[r2SCAN] Ta3Nb2B6 (131) (Cmmm, orthorhombic): workfunction = 4.30 eV
[r2SCAN] D03 Fe3Ga (110) (Fm-3m, cubic): workfunction = 4.73 eV
[r2SCAN] Zr2Ru5SiB2 (111) (P4/mbm, tetragonal): workfunction = 3.98 eV
[r2SCAN] CaPd5 (P6/mmm), (21-30) surface: workfunction = 4.08 eV
[PBEsol] Ti3N2 (11-23) (R-3c, rhombohedral): workfunction = 3.98 eV
[r2SCAN+rVV10] BaAu2Zn2 (112) (I4/mmm, tetragonal): workfunction = 3.26 eV
[r2SCAN] Zr2N (P42/mnm), (201) surface: workfunction = 2.97 eV
[r2SCAN] CaCo2Ge2 (103) (I4/mmm, tetragonal): workfunction = 3.85 eV
[r2SCAN] Sc2CoSn6 (110) (Cmmm, orthorhombic), treated as non-magnetic: workfunction = 4.22 eV
[r2SCAN] L12 Pt3Ag (Pm-3m), (111) surface: workfunction = 5.33 eV
[r2SCAN] Co (Fm-3m), (331) surface: workfunction = 4.62 eV; vs observed: Co (fcc, Fm-3m): work function 5 eV
[r2SCAN+rVV10] Li2PtSb (110) (F-43m, cubic): workfunction = 4.14 eV